Computed values

r2SCAN gives Hf10Rh4Zn (space group I4/mmm) a net spin moment of 0.00 μB/atom. r2SCAN predicts that cadmium fluoride (CdF₂) (space group P4₂/mnm, tetragonal) has a net spin moment of 0.00 μB/atom.